Computed values

trigonal Mo3Se4Te2 (P-3m1, No. 164) by r2SCAN+rVV10 -> volume 22.2 Å³ per atom